Relaxed structures from a DFT study of RuF5 adsorbed on Ru/Si-terminated CsCl-type RuSi(110) precovered with 6.2 Cl per nm²

They can include metastable forms and reference structures, such as a clean host or a free molecule. Learned potentials proposed many of the starting structures, and made any amorphous part.

A slab (Cl6F5Ru33Si32), relaxed in rev-vdW-DF2 with the first 32 atoms held:
76
Lattice="10.1525 0 0 -3.3842 9.5719 0 0 0 22.5" pbc="T T F"
Ru 0.846 1.196 6
Si 3.384 1.196 6
Ru 5.922 1.196 6
Si 8.46 1.196 6
Si 0 3.59 6
Ru 2.538 3.59 6
Si 5.076 3.59 6
Ru 7.614 3.59 6
Ru -0.846 5.982 6
Si 1.692 5.982 6
Ru 4.23 5.982 6
Si 6.768 5.982 6
Si -1.692 8.375 6
Ru 0.846 8.375 6
Si 3.384 8.375 6
Ru 5.922 8.375 6
Si 0 0 8.072
Ru 2.538 0 8.072
Si 5.076 0 8.072
Ru 7.614 0 8.072
Ru -0.846 2.393 8.072
Si 1.692 2.393 8.072
Ru 4.23 2.393 8.072
Si 6.768 2.393 8.072
Si -1.692 4.786 8.072
Ru 0.846 4.786 8.072
Si 3.384 4.786 8.072
Ru 5.922 4.786 8.072
Ru -2.538 7.179 8.072
Si 0 7.179 8.072
Ru 2.538 7.179 8.072
Si 5.076 7.179 8.072
Ru 7.605 3.61 10.048
Ru 5.961 8.353 10.049
Ru 0.844 1.203 10.084
Ru 5.902 1.178 10.074
Ru 4.28 5.947 10.073
Ru -0.858 5.969 10.09
Si 3.388 8.346 10.128
Ru 0.829 8.387 10.066
Si 3.399 1.198 10.186
Si 8.422 1.197 10.17
Si -0.049 3.603 10.203
Ru 2.51 3.644 10.152
Si 5.143 3.553 10.186
Si 1.622 5.983 10.178
Si 6.782 5.985 10.191
Si -1.66 8.387 10.209
Ru 2.517 7.125 12.029
Si 1.605 2.389 12.106
Ru 9.17 2.371 12.099
Si 3.542 4.803 12.142
Ru 4.23 9.478 12.055
Ru 2.525 0.083 12.16
Ru 4.242 2.404 12.163
Ru 5.972 4.76 12.211
Ru -2.506 7.235 12.187
Si 0.029 0.036 12.341
Ru 0.759 4.74 12.278
Si 8.433 4.839 12.292
Si 5.135 7.143 12.334
Si 1.772 9.531 12.271
Si 6.721 2.261 12.694
Si 0.039 7.275 12.651
Cl 2.521 5.123 14.073
F 3.672 2.582 14.2
F 0.376 7.293 14.238
Cl 4.39 7.996 14.227
F 2.832 0.16 14.34
Cl -0.251 1.126 14.279
Cl -0.739 4.544 14.298
Ru 4.674 0.894 14.359
F 6.616 1.895 14.377
Cl -2.539 7.463 14.522
Cl 5.818 4.744 14.567
F 2.044 9.183 15.491

A slab (Cl6F5Ru33Si32), relaxed in rev-vdW-DF2 with the first 32 atoms held:
76
Lattice="10.1525 0 0 -3.3842 9.5719 0 0 0 22.5" pbc="T T F"
Ru 0.846 1.196 6
Si 3.384 1.196 6
Ru 5.922 1.196 6
Si 8.46 1.196 6
Si 0 3.59 6
Ru 2.538 3.59 6
Si 5.076 3.59 6
Ru 7.614 3.59 6
Ru -0.846 5.982 6
Si 1.692 5.982 6
Ru 4.23 5.982 6
Si 6.768 5.982 6
Si -1.692 8.375 6
Ru 0.846 8.375 6
Si 3.384 8.375 6
Ru 5.922 8.375 6
Si 0 0 8.072
Ru 2.538 0 8.072
Si 5.076 0 8.072
Ru 7.614 0 8.072
Ru -0.846 2.393 8.072
Si 1.692 2.393 8.072
Ru 4.23 2.393 8.072
Si 6.768 2.393 8.072
Si -1.692 4.786 8.072
Ru 0.846 4.786 8.072
Si 3.384 4.786 8.072
Ru 5.922 4.786 8.072
Ru -2.538 7.179 8.072
Si 0 7.179 8.072
Ru 2.538 7.179 8.072
Si 5.076 7.179 8.072
Ru -0.883 5.973 10.049
Ru 4.201 5.954 10.039
Ru 0.867 8.383 10.029
Ru 0.861 1.173 10.112
Ru 5.934 1.216 10.06
Ru 2.58 3.529 10.111
Si 0.023 3.574 10.131
Ru 7.629 3.591 10.098
Si 1.675 6.023 10.135
Si 6.737 6.014 10.144
Ru 5.896 8.4 10.093
Si 3.43 1.15 10.245
Si 8.4 1.209 10.198
Si 5.094 3.549 10.2
Si -1.659 8.34 10.156
Si 3.364 8.379 10.266
Ru 0.851 4.843 12.034
Si 9.96 0.047 12.1
Ru -0.798 2.442 12.103
Si -1.555 4.774 12.144
Ru 5.889 4.906 12.085
Ru 2.479 7.111 12.141
Ru -0.836 9.412 12.125
Si 1.744 2.327 12.238
Si 3.506 4.683 12.192
Ru 7.549 7.184 12.185
Ru 7.529 0.052 12.254
Ru 4.253 2.339 12.253
Si 6.91 2.622 12.464
Si 4.932 7.217 12.71
Si 1.467 9.213 12.745
Si -0.055 7.061 12.782
Cl 7.425 5.481 14.009
Cl -2.514 8.998 14.008
Cl 2.465 5.196 14.097
Cl 0.57 2.487 14.245
F 7.1 2.885 14.247
Ru 5.909 1.256 14.284
F 7.628 0.23 14.356
F 4.213 2.37 14.36
F 1.395 9.149 14.515
Cl 4.915 7.144 14.824
Cl -0.126 6.861 14.899
F 5.96 1.359 16.162

A slab (Cl6F5Ru33Si32), relaxed in rev-vdW-DF2 with the first 32 atoms held:
76
Lattice="10.1525 0 0 -3.3842 9.5719 0 0 0 22.5" pbc="T T F"
Ru 0.846 1.196 6
Si 3.384 1.196 6
Ru 5.922 1.196 6
Si 8.46 1.196 6
Si 0 3.59 6
Ru 2.538 3.59 6
Si 5.076 3.59 6
Ru 7.614 3.59 6
Ru -0.846 5.982 6
Si 1.692 5.982 6
Ru 4.23 5.982 6
Si 6.768 5.982 6
Si -1.692 8.375 6
Ru 0.846 8.375 6
Si 3.384 8.375 6
Ru 5.922 8.375 6
Si 0 0 8.072
Ru 2.538 0 8.072
Si 5.076 0 8.072
Ru 7.614 0 8.072
Ru -0.846 2.393 8.072
Si 1.692 2.393 8.072
Ru 4.23 2.393 8.072
Si 6.768 2.393 8.072
Si -1.692 4.786 8.072
Ru 0.846 4.786 8.072
Si 3.384 4.786 8.072
Ru 5.922 4.786 8.072
Ru -2.538 7.179 8.072
Si 0 7.179 8.072
Ru 2.538 7.179 8.072
Si 5.076 7.179 8.072
Ru -0.828 5.99 10.043
Ru 4.201 6.029 10.037
Ru 5.968 1.155 10.103
Ru 2.491 3.616 10.053
Si 5.018 3.608 10.106
Ru 7.592 3.56 10.054
Ru 0.83 8.372 10.11
Ru 5.947 8.372 10.108
Si 3.398 1.141 10.172
Ru 0.899 1.201 10.179
Si 8.479 1.211 10.195
Si -0.054 3.638 10.21
Si 6.797 5.941 10.198
Si 1.702 5.988 10.188
Si -1.668 8.328 10.241
Si 3.386 8.397 10.209
Ru 4.185 2.38 12.011
Ru 5.766 4.771 12.045
Si 6.693 2.478 12.087
Si -3.31 9.475 12.106
Ru 9.275 2.445 12.2
Si 1.68 2.513 12.229
Ru 0.872 4.787 12.174
Ru 7.663 6.97 12.159
Si 0.02 7.154 12.242
Ru 2.568 7.222 12.196
Ru 4.354 9.539 12.203
Si 5.09 7.163 12.313
Ru -0.837 9.518 12.31
Si 3.304 4.782 12.359
Si 5.196 0.123 12.581
Si 8.448 4.715 13.048
F 5.402 0.733 14.183
Cl 2.01 1.593 14.221
Ru 7.479 1.81 14.233
F 9.395 2.133 14.344
Cl 4.31 4.157 14.258
Cl 6.257 7.2 14.272
Cl -0.377 8.146 14.3
F 4.503 9.488 14.323
F 7.494 4.05 14.36
Cl 0.025 4.946 14.506
Cl 2.684 7.113 14.55
F 7.092 1.942 16.078

A slab (Cl6F5Ru33Si32), relaxed in rev-vdW-DF2 with the first 32 atoms held:
76
Lattice="10.1525 0 0 -3.3842 9.5719 0 0 0 22.5" pbc="T T F"
Ru 0.846 1.196 6
Si 3.384 1.196 6
Ru 5.922 1.196 6
Si 8.46 1.196 6
Si 0 3.59 6
Ru 2.538 3.59 6
Si 5.076 3.59 6
Ru 7.614 3.59 6
Ru -0.846 5.982 6
Si 1.692 5.982 6
Ru 4.23 5.982 6
Si 6.768 5.982 6
Si -1.692 8.375 6
Ru 0.846 8.375 6
Si 3.384 8.375 6
Ru 5.922 8.375 6
Si 0 0 8.072
Ru 2.538 0 8.072
Si 5.076 0 8.072
Ru 7.614 0 8.072
Ru -0.846 2.393 8.072
Si 1.692 2.393 8.072
Ru 4.23 2.393 8.072
Si 6.768 2.393 8.072
Si -1.692 4.786 8.072
Ru 0.846 4.786 8.072
Si 3.384 4.786 8.072
Ru 5.922 4.786 8.072
Ru -2.538 7.179 8.072
Si 0 7.179 8.072
Ru 2.538 7.179 8.072
Si 5.076 7.179 8.072
Ru 5.94 1.202 10.044
Ru 0.856 8.35 10.045
Ru 0.837 1.194 10.085
Ru 2.496 3.61 10.057
Si 5.071 3.618 10.119
Ru 7.634 3.566 10.083
Ru -0.842 5.996 10.1
Ru 4.182 6.018 10.069
Ru 5.949 8.318 10.139
Si 3.425 1.177 10.154
Si 8.45 1.2 10.183
Si -0.033 3.601 10.2
Si 1.682 5.989 10.192
Si 6.829 5.982 10.208
Si -1.654 8.345 10.209
Si 3.344 8.409 10.21
Ru 4.248 2.442 12.024
Ru 5.895 4.812 12.041
Ru 2.625 0.028 12.077
Si -3.357 9.532 12.086
Ru 7.622 0.009 12.154
Ru -0.821 2.345 12.173
Si 6.704 2.438 12.242
Ru 0.82 4.753 12.193
Ru 2.522 7.208 12.205
Si 1.711 2.416 12.259
Si 3.328 4.827 12.287
Ru -2.475 7.182 12.3
Si 0.061 7.189 12.303
Si 4.996 7.191 12.262
Si 8.377 4.677 12.646
Si 5.07 0.052 12.724
Cl 2.137 1.391 14.203
F -0.547 1.926 14.229
Cl 4.282 4.182 14.168
Cl 5.992 7.234 14.242
F 4.958 0.304 14.316
F 7.61 0.282 14.344
Ru 7.685 2.268 14.345
F 8.031 4.415 14.331
Cl -0.932 7.355 14.313
Cl 0.865 4.553 14.54
Cl 2.73 7.194 14.546
F 6.252 2.556 15.511

A slab (Cl6Ru32Si32), relaxed in rev-vdW-DF2 with the first 32 atoms held:
70
Lattice="10.1525 0 0 -3.3842 9.5719 0 0 0 22.5" pbc="T T F"
Ru 0.846 1.196 6
Si 3.384 1.196 6
Ru 5.922 1.196 6
Si 8.46 1.196 6
Si 0 3.59 6
Ru 2.538 3.59 6
Si 5.076 3.59 6
Ru 7.614 3.59 6
Ru -0.846 5.982 6
Si 1.692 5.982 6
Ru 4.23 5.982 6
Si 6.768 5.982 6
Si -1.692 8.375 6
Ru 0.846 8.375 6
Si 3.384 8.375 6
Ru 5.922 8.375 6
Si 0 0 8.072
Ru 2.538 0 8.072
Si 5.076 0 8.072
Ru 7.614 0 8.072
Ru -0.846 2.393 8.072
Si 1.692 2.393 8.072
Ru 4.23 2.393 8.072
Si 6.768 2.393 8.072
Si -1.692 4.786 8.072
Ru 0.846 4.786 8.072
Si 3.384 4.786 8.072
Ru 5.922 4.786 8.072
Ru -2.538 7.179 8.072
Si 0 7.179 8.072
Ru 2.538 7.179 8.072
Si 5.076 7.179 8.072
Ru 0.851 1.19 10.097
Ru 5.919 1.204 10.08
Ru 2.522 3.613 10.089
Si 5.065 3.597 10.15
Ru 7.605 3.589 10.081
Ru -0.867 5.968 10.07
Ru 4.201 5.99 10.088
Ru 0.852 8.399 10.07
Ru 5.93 8.372 10.096
Si 3.369 1.2 10.182
Si 8.46 1.196 10.19
Si 0.012 3.599 10.162
Si 6.76 5.993 10.181
Si -1.65 8.345 10.238
Si 3.378 8.36 10.162
Si 1.649 6.013 10.264
Si 10.125 0.017 12.136
Si 6.829 2.349 12.141
Ru -0.787 2.426 12.123
Ru 4.283 2.41 12.103
Ru 5.92 4.731 12.104
Ru 4.219 9.503 12.123
Si 5.017 0.021 12.236
Ru 0.828 4.715 12.191
Si 8.418 4.833 12.237
Ru -2.516 7.138 12.17
Ru 2.596 7.219 12.191
Ru -0.802 9.562 12.172
Si 1.742 2.347 12.345
Si 3.304 4.84 12.274
Si 5.134 7.144 12.342
Si -0.01 7.183 12.868
Cl -0.674 3.901 14.233
Cl 4.429 4.045 14.209
Cl 2.864 8.895 14.233
Cl 2.001 1.222 14.367
Cl 6.287 7.277 14.367
Cl 0.008 7.174 14.978
